First-principles data

At the a collision-limit estimate on PBE0-D3(BJ) level, the gas-phase reaction [InH2(NEt2)]2 → 2 InH2(NEt2) (remark: not checked against measurements) shows an upper-bound log10 k(p→∞) at 200 °C, with k in s⁻¹ of -0.4, an upper-bound log10 k(p→∞) at 300 °C, with k in s⁻¹ of 3.3 and an upper-bound log10 k(p→∞) at 400 °C, with k in s⁻¹ of 5.9.
According to a collision-limit estimate on PBE0-D3(BJ), the gas-phase reaction Se(tBu)2 → Se(tBu) + tBu (remark: not checked against measurements) has an upper-bound log10 k(p→∞) at 200 °C, with k in s⁻¹ of -3.9, an upper-bound log10 k(p→∞) at 300 °C, with k in s⁻¹ of 0.4 and an upper-bound log10 k(p→∞) at 400 °C, with k in s⁻¹ of 3.3.
According to a collision-limit estimate on PBE0-D3(BJ), the gas-phase reaction TiCp(NEtMe)3 → TiCp(NEtMe)2 + NEtMe (remark: not checked against measurements) has an upper-bound log10 k(p→∞) at 200 °C, with k in s⁻¹ of -7.2, an upper-bound log10 k(p→∞) at 300 °C, with k in s⁻¹ of -2.3 and an upper-bound log10 k(p→∞) at 400 °C, with k in s⁻¹ of 1.1.
At the a collision-limit estimate on CCSD(T)//PBE0-D3(BJ) level, the gas-phase reaction RhCp(C2Me2)(CO) → RhCp(CO) + butyne (C2Me2: 2-butyne, butyne: 2-butyne) (remark: not checked against measurements; a ground state's spin is unsure) shows an upper-bound log10 k(p→∞) at 200 °C, with k in s⁻¹ of -2.3, an upper-bound log10 k(p→∞) at 300 °C, with k in s⁻¹ of 1.3 and an upper-bound log10 k(p→∞) at 400 °C, with k in s⁻¹ of 3.9.
At the a collision-limit estimate on ωB97M-V//PBE0-D3(BJ) level, the gas-phase reaction Cr(OAc)3 → Cr(OAc)2 + OAc (remark: not checked against measurements) shows an upper-bound log10 k(p→∞) at 200 °C, with k in s⁻¹ of -18.7, an upper-bound log10 k(p→∞) at 300 °C, with k in s⁻¹ of -12.0 and an upper-bound log10 k(p→∞) at 400 °C, with k in s⁻¹ of -7.3.
At the a collision-limit estimate on r2SCAN-D4//PBE0-D3(BJ) level, the gas-phase reaction [Zr(OH)4]2 → 2 Zr(OH)4 (remark: not checked against measurements) shows an upper-bound log10 k(p→∞) at 200 °C, with k in s⁻¹ of 6.7, an upper-bound log10 k(p→∞) at 300 °C, with k in s⁻¹ of 9.3 and an upper-bound log10 k(p→∞) at 400 °C, with k in s⁻¹ of 11.2.
According to a collision-limit estimate on CCSD(T)//PBE0-D3(BJ), the gas-phase reaction YCp2(NHMe) → YCp2 + NHMe (remark: not checked against measurements; the program warned about an electronic state) has an upper-bound log10 k(p→∞) at 200 °C, with k in s⁻¹ of -23.7, an upper-bound log10 k(p→∞) at 300 °C, with k in s⁻¹ of -16.1 and an upper-bound log10 k(p→∞) at 400 °C, with k in s⁻¹ of -10.8.
According to a collision-limit estimate on ωB97M-V//PBE0-D3(BJ), the gas-phase reaction Hf(OMe)4(NH3) → Hf(OMe)4 + NH3 (remark: not checked against measurements) has an upper-bound log10 k(p→∞) at 200 °C, with k in s⁻¹ of 9.9, an upper-bound log10 k(p→∞) at 300 °C, with k in s⁻¹ of 10.9 and an upper-bound log10 k(p→∞) at 400 °C, with k in s⁻¹ of 11.7.